Calculations on BaPb3SbSe2Br in Immm, #71 with HSE06 (remark: doubtful: the cell and its end members may not have kept one structure) yield an alloy formation enthalpy from the I4/mmm parent compounds Ba4SbSe2Br and Pb4SbSe2Br of 10.10 meV/atom.